Simulation summary

| formula | symmetry | theory | result | measured |
|---|---|---|---|---|
| TaSiSe | P4/nmm, tetragonal | r2SCAN meta-GGA | heat of formation -0.6 eV/atom | - |
| O | Aea2, orthorhombic | r2SCAN+D4 | heat of formation 0.5 eV/atom | - |
| KSc2InS4 | P2/m, monoclinic | r2SCAN+rVV10 | heat of formation -1.8 eV/atom | - |
| TiVCu2Sn2 | P63/mmc, hexagonal | r2SCAN meta-GGA | highest magnetic moment on any atom 2.26 μ_B; μ_0M_s 0.00 T; abs((N_↑ − N_↓)/(N_↑ + N_↓)) at EF 0.0 %; lowest energy among non-FM spin configurations, referenced to FM -5.4 meV per magnetic atom | - |
| BeCO3 | Cc, monoclinic | HSE06 hybrid DFT | calculated Eg (direct) 7.98 eV; theoretical density 2.12 g/cm³; signed distance to the hull of all other phases (positive above) 77 meV per atom | - |
| CrVCl4 | C2/c, monoclinic | r2SCAN+U+rVV10 | heat of formation -1.4 eV/atom | - |
| Cs2NaIrF6 | Fm-3m, cubic | PBEsol, quasi-harmonic to first order | direction-averaged linear CTE at room temperature from PBEsol 31.2 ppm/K; GGA-PBEsol mean Grüneisen coefficient at room temperature 1.66; PBEsol thermal pressure coefficient at room temperature 3.67 MPa/K | - |
| Ta3Ni6C2 | I4/mmm, tetragonal | r2SCAN meta-GGA | theoretical density 11.96 g/cm³; signed distance to the hull of all other phases (positive above) 126 meV per atom; cohesion energy 6.36 eV/atom; total density of states (TDOS) at EF 0.62 per eV per atom | - |
| LiCoSbO4 | P4122, tetragonal | r2SCAN+U | average volume per atom 11 Å^3/atom | - |
| Sr2FeMoO6 | P21/c, monoclinic | r2SCAN+U | highest magnetic moment on any atom 3.94 μ_B; μ_0M_s 0.38 T; lowest energy among non-FM spin configurations, referenced to FM -91 meV per magnetic atom | Sr2FeMoO6 (tetragonal double perovskite, I4/m): saturation magnetisation 0.339 T (low-temperature limit) |
| HfMoO4(SeO3) | P1, triclinic | HSE06 hybrid DFT | calculated Eg (direct) 5.16 eV | - |
| TiFe6Ga6 | P6/mmm, hexagonal | r2SCAN meta-GGA | highest magnetic moment on any atom 2.53 μ_B; μ_0M_s 0.88 T; abs((N_↑ − N_↓)/(N_↑ + N_↓)) at EF 6 %; lowest energy among non-FM spin configurations, referenced to FM 6 meV per magnetic atom | - |
| CrSe | P42/mmc, tetragonal | r2SCAN+rVV10 | theoretical density 4.63 g/cm³; cohesion energy 3.76 eV/atom | CrSe (P63/mmc): density 6.1 g/cm³ |
| SrSb2O6 | P63/mcm, hexagonal | r2SCAN meta-GGA | net magnetization 0.0 μ_B/atom | - |
| Cr2VMoO8 | Cm, monoclinic | r2SCAN+U fit to orders, mean field | MFA Curie temperature from a fit to different magnetic orderings 188 K | - |
| Mn2RhGe | P4/mmm, tetragonal | r2SCAN meta-GGA | calculated E_gap 0.0 eV | - |
| CaCo2P2 | I4/mmm, tetragonal | r2SCAN meta-GGA | heat of formation -0.9 eV/atom | - |
| W7Ir11Zn2 | Pmm2, orthorhombic | DFT (PBE) | incompressibility 301 GPa | - |
| KLi2CuO2 | I4mm, tetragonal | r2SCAN meta-GGA | net magnetization 0.0 μ_B/atom | - |
| NaFeAlF7 | Imma, orthorhombic | r2SCAN+U | heat of formation -3.2 eV/atom | - |
| KZrF5 | P4/mmm | HSE06 hybrid DFT | calculated E_gap 8.2 eV | - |
| zinc-blende MgS | - | HSE06 hybrid DFT | heat of formation -1.6 eV/atom | MgS (Fm-3m): formation enthalpy -346 kJ/mol (298.15 K) |
| Cs2KGaF6 | Fm-3m | DFT (PBE) | calculated E_gap 6.0 eV | - |
| ThMnSi | Pnma, orthorhombic | r2SCAN meta-GGA | theoretical density 8.48 g/cm³; signed distance to the hull of all other phases (positive above) -6 meV per atom; cohesion energy 5.17 eV/atom; total density of states (TDOS) at EF 0.46 per eV per atom | - |
| EuPtAu | Pnma | DFT (PBE) | calculated E_gap 0.0 eV | - |
| Ba3MnFe2O9 | P63mc, hexagonal | r2SCAN meta-GGA | calculated Eg (direct) 1.38 eV | - |
| EuOsB4 | Cmmm, orthorhombic | r2SCAN meta-GGA | average volume per atom 10 Å^3/atom | - |
| RbMoRe2As3 | P21/m, monoclinic | mBJ | calculated TB-mBJ bandgap 0.31 eV | - |
| MgTiMo2O6 | Imm2, orthorhombic | r2SCAN meta-GGA | net magnetization 0.0 μ_B/atom | - |
| BaPbBr4 | P4/mmm, tetragonal | r2SCAN+rVV10 | net magnetization 0.0 μ_B/atom | - |
| SrCrO2 | P4/mmm, tetragonal | r2SCAN+U+rVV10 | highest magnetic moment on any atom 2.80 μ_B; μ_0M_s 0.00 T; lowest energy among non-FM spin configurations, referenced to FM -279 meV per magnetic atom | - |
| Re2TcO8Cl2 | P-1, triclinic | r2SCAN+rVV10 | heat of formation -1.5 eV/atom | - |